Simulation summary

compound  symmetry  functional  Ba 5d contribution to N(E_F) in states per eV per Ba atom  In 5s contribution to N(E_F) in states per eV per In atom  In 5p contribution to N(E_F) in states per eV per In atom  Ge 4s contribution to N(E_F) in states per eV per Ge atom  Ge 4p contribution to N(E_F) in states per eV per Ge atom
Ba2In3Ge2  C2/m  r²SCAN  0.41  0.082  0.31  0.019  0.27